With r2SCAN meta-GGA, we obtain for Ba2IrPdO6 (Fm-3m) (remark: doubtful: the cells may be in different spin or electronic states, so their differences needn't come from the stated change) a bulk modulus of 139 GPa.

With HSE06 hybrid DFT, we obtain for Ta$_7$Ni (Im-3m) a bulk modulus of 200 GPa.

Calculations on MoCo$_4$Pt (F-43m) (ε$_{biax}$ = +3% in the (001) plane) with EAM (force field) yield an energy relative to the unstrained cell of 15.98 meV/atom and a mean in-plane stress, positive in tension of 6.447 GPa.

With rev-vdW-DF2, we obtain for manganese ditelluride (MnTe$_2$) (Cmce) (ε$_{biax}$ = +1.6% in the (001) plane) a net moment of 1.0 μB per atom.

Calculations on TaW$_3$Se$_8$ (P-6m2) (+1% uniaxial strain parallel to [11-20]) with r²SCAN+D3(BJ) yield a computed band gap of 0.0 eV.

With PET-OMat-S (machine-learned potential), we obtain for TaFe$_3$ (Fm-3m) a volume of 13 Å³ per atom.

Calculations on In$_3$AlGa$_2$P$_3$Sb$_3$ (P31c) with N12 yield a volume of 27 Å³ per atom.

With GGA-PBEsol, we obtain for Al7As4Sb3 (R3) (+2.4% uniaxial strain along [0001]) a mean electron mass of 0.32 electron masses.

With HSE06@PBE, we obtain for a 2D form of tin(II) telluride (SnTe) an ionization potential of 4.0 eV.

Calculations on vanadium monoselenide (VSe) (P6$_3$/mmc) (+0.8% uniaxial strain parallel to [1-100]) with HSE06 hybrid DFT (remark: not the ground state) yield a largest spin moment on one atom of 2.734 μB.

Calculations on RaVF$_6$ (R-3m) with r2SCAN meta-GGA yield a computed band gap of 0.7 eV.

Calculations on ZnLa$_2$MnO$_6$ (R-3) with HSE06 hybrid DFT yield a computed band gap of 3.3 eV.